r2SCAN meta-GGA gives the (010) FeMnB2 surface in #38 (film thickness 4.3 Å) a magnetic moment per atom of 1.25 μB/atom.